First-principles data

Crystal	Space group	System	Functional	Remark	Computed band gap [eV]	measured
trigonal Cu2Al intermetallic	P-3m1	(11-20) surface plane, 8.2 Å thick film	hybrid DFT (HSE06)	-	0.0	-
rhombohedral O6SbY3	R-3	-	LAK	-	2.5	-
tetragonal Rh5Cu intermetallic	P4/mmm	(101) surface plane, 10.4 Å thick film	r²SCAN+SOC	-	0.0	-
rhombohedral BiSbTe3	R3m	-	LDA (VWN)	-	0.2	-
tetragonal LaPtAuAl2 intermetallic	P4/nmm	-	hybrid DFT (HSE06)	-	0.0	-
tetragonal ordered KIn0.5Ga0.5Te2	I-4	-	hybrid DFT (HSE06)	-	2.1	-
cubic YbTl3 intermetallic	Pm-3m	(111) surface plane, 10.9 Å thick film	hybrid DFT (HSE06)	4f levels left out	0.0	-
tetragonal cesium thallium chloride Cs4TlCl5	I4	-	DFT (r2SCAN)	-	4.7	-
Pb4SSe2Te	P4/mmm	-	HISS+SOC	doubtful: the gap is so narrow that the bands may be crossed or inverted	0.1	-
rhombohedral CsRb2Ag3Bi2 intermetallic	R-3m	-	hybrid DFT (HSE06)	-	1.6	-
Pt	Fm-3m	(311) surface, 7.1 Å film	DFT (LDA)	-	0.0	bulk Pt (Fm-3m): band gap = 0 eV (a metal, no gap)
monoclinic S5TeZn6 (100)	C2	11.6 Å thick film	HISS	-	3.4	-